First-principles data

According to optB86b-vdW, TaCuAl [P4/nmm] has a density of states within about 0.2 eV of the Fermi level of 0.527 states/eV per atom. According to TM, GaPt2CaSr [Imm2, No. 44] (-1.5% biaxial strain in the (010) plane) has a density of states within about 0.2 eV of the Fermi level of 0.398 states/eV per atom. According to vdW-DF2, TiPtSe3Te [P3m1] has a density of states within about 0.2 eV of the Fermi level of 0.533 states/eV per atom. According to hybrid DFT (HSE06), Ru2Mo [C2/c, No. 15] has a density of states within about 0.2 eV of the Fermi level of 0.625 states/eV per atom. According to hybrid DFT (HSE06), MnLaSi2 [Cmcm, No. 63] has a density of states within about 0.2 eV of the Fermi level of 0.219 states/eV per atom, a spin polarisation near the Fermi level of 0.32 % and a largest spin moment on one atom of 4.133 μB. Experimentally, it has an ordered moment of 2.07 μB (TbFeSi2 type, for Mn, neutron diffraction). According to hybrid DFT (HSE06), Cu3Ni [Pm-3m, No. 221] (on the lattice of NiPt3) (remark: doubtful) has a density of states within about 0.2 eV of the Fermi level of 0.200 states/eV per atom and a spin polarisation near the Fermi level of 34.15 %. At the vdW-DF-cx level, Cu2Pt2AsPS4 [Cm, No. 8] (at 12 GPa) shows a density of states within about 0.2 eV of the Fermi level of 0.056 states/eV per atom. According to DFT (r2SCAN), CuZr2Ge [P4/mmm, No. 123] (on the lattice of Ti2CuGe) has a density of states within about 0.2 eV of the Fermi level of 0.615 states/eV per atom. According to hybrid DFT (HSE06), Cr7Mo [I4/mmm, No. 139] (-1% biaxial strain in the (001) plane) has a density of states within about 0.2 eV of the Fermi level of 0.361 states/eV per atom, an energy relative to the unstrained cell of 4.979 meV/atom and a mean in-plane stress, positive in tension of -6.761 GPa. According to hybrid DFT (HSE06), Sn2Mg [C2/c, No. 15] has a density of states within about 0.2 eV of the Fermi level of 0.394 states/eV per atom. According to r2SCAN+SOC, Pd2ScSb [I4/mmm, No. 139] has a density of states within about 0.2 eV of the Fermi level of 0.197 states/eV per atom and a mean Fermi velocity of 3.440 10⁵ m/s. At the optB88-vdW level, Sn3NbS2Se3 [P3m1] shows a density of states within about 0.2 eV of the Fermi level of 0.407 states/eV per atom. At the DFT (LDA) level, PbGeTe4 [I422, No. 97] (-0.5% biaxial strain in the (001) plane) shows a density of states within about 0.2 eV of the Fermi level of 0.244 states/eV per atom, an energy relative to the unstrained cell of 0.471 meV/atom and a mean in-plane stress, positive in tension of -0.458 GPa. According to DFT (LDA), Al2CuMo3 [P2/m, No. 10] has a density of states within about 0.2 eV of the Fermi level of 0.549 states/eV per atom. According to hybrid DFT (HSE06), LaZnAl3 [I-4m2] has a density of states within about 0.2 eV of the Fermi level of 0.198 states/eV per atom. According to HSE03+SOC, body-centered cubic niobium metal (-0.75% uniaxial strain along [001]) has a density of states within about 0.2 eV of the Fermi level of 1.338 states/eV per atom and a mean Fermi velocity of 6.291 10⁵ m/s. At the HSE06+D3(BJ) level, 1T-titanium diselenide [P-3m1, No. 164] (+2.4% uniaxial strain along [11-20]) shows a density of states within about 0.2 eV of the Fermi level of 0.085 states/eV per atom. According to DFT-PBEsol, BaPdBiO6 [P312] (on the lattice of BaPdSbO6) has a density of states within about 0.2 eV of the Fermi level of 0.951 states/eV per atom. At the DFT (r2SCAN) level, Cu4Si [I4/m] (+2.25% uniaxial strain along [001]) shows a density of states within about 0.2 eV of the Fermi level of 0.255 states/eV per atom, an energy relative to the unstrained cell of 2.000 meV/atom and a uniaxial stress, positive in tension of 2.804 GPa. At the DFT-PBEsol level, tau-MnAl [P4/mmm] (-0.5% uniaxial strain along [100]) shows a density of states within about 0.2 eV of the Fermi level of 0.537 states/eV per atom, a mean Fermi velocity of 4.665 10⁵ m/s, a spin polarisation near the Fermi level of -38.17 %, a largest spin moment on one atom of 2.317 μB, an energy relative to the unstrained cell of 0.203 meV/atom and a uniaxial stress, positive in tension of -1.072 GPa. Experiment gives unstrained MnAl (τ, P4/mmm) an ordered moment of 1.94 μB (for Mn). According to DFT (r2SCAN), Co3VSi4 [R3, No. 146] has a density of states within about 0.2 eV of the Fermi level of 0.880 states/eV per atom. At the DFT (r2SCAN) level, GaPtYSr [Amm2, No. 38] (on the lattice of CaYPtGa) shows a density of states within about 0.2 eV of the Fermi level of 0.812 states/eV per atom, a mean Fermi velocity of 2.972 10⁵ m/s, a Drude plasma energy (mean over directions) of 3.272 eV and a resistivity times mean free path, ρλ (mean over directions) of 17.82 10⁻¹⁶ Ω m². At the DFT-PBEsol level, RuCrNbTa [P4mm, No. 99] shows a density of states within about 0.2 eV of the Fermi level of 0.434 states/eV per atom, a mean Fermi velocity of 3.681 10⁵ m/s, a shear modulus (Hill average) of 95.08 GPa, a Young's modulus (Hill average) of 253.4 GPa, an elastic constant C11 of 436.8 GPa and an elastic constant C12 of 159.0 GPa. At the rVV10 level, Lu2N [R-3m, No. 166] (on the lattice of Y2N) shows a density of states within about 0.2 eV of the Fermi level of 0.847 states/eV per atom. At the HISS level, CuHfGe [P63/mmc, No. 194] shows a density of states within about 0.2 eV of the Fermi level of 0.267 states/eV per atom. At the vdW-DF-C09 level, MgYCu2Si2 [P-3m1] shows a density of states within about 0.2 eV of the Fermi level of 0.362 states/eV per atom. According to r2SCAN+SOC, L10 IrNb (-0.8% biaxial strain in the (110) plane) has a density of states within about 0.2 eV of the Fermi level of 0.769 states/eV per atom and a mean Fermi velocity of 6.205 10⁵ m/s. At the DFT (r2SCAN) level, VSi2C3 [P3m1] shows a density of states within about 0.2 eV of the Fermi level of 0.205 states/eV per atom, a spin polarisation near the Fermi level of 61.87 % and a largest spin moment on one atom of 0.767 μB. According to r2SCAN+SOC, Bi3GaIn2 [I-4m2, No. 119] (on the lattice of In2GaSb3) has a density of states within about 0.2 eV of the Fermi level of 0.088 states/eV per atom. According to r2SCAN+SOC, GaIr2V [Fm-3m, No. 225] has a density of states within about 0.2 eV of the Fermi level of 0.913 states/eV per atom, a largest spin moment on one atom of 1.622 μB and a largest orbital moment on one atom, in size of 0.037 μB. At the vdW-DF2 level, Zn4CoMn [P4/mmm, No. 123] shows a density of states within about 0.2 eV of the Fermi level of 0.523 states/eV per atom, a spin polarisation near the Fermi level of -18.98 % and a largest spin moment on one atom of 2.446 μB. At the DFT-PBEsol level, Ni2IrMgC [P4/mmm, No. 123] shows a density of states within about 0.2 eV of the Fermi level of 0.564 states/eV per atom, a shear modulus (Hill average) of 88.81 GPa, a Young's modulus (Hill average) of 234.0 GPa, an elastic constant C11 of 331.0 GPa, an elastic constant C12 of 136.6 GPa and an elastic constant C13 of 120.2 GPa.